First-principles data

lanthanum-doped wurtzite Al₀.₇₅Sc₀.₂₅N (16.7% of cation sites), (0001) film, +3% biaxial strain, one Al₂₈Sc₁₂La₈N₄₈ SQS, lowest-barrier unconstrained switching path found, 48 f.u. | HSE06 on r²SCAN+rVV10 geometries | calculated bandgap (at the transition state): 3.27 eV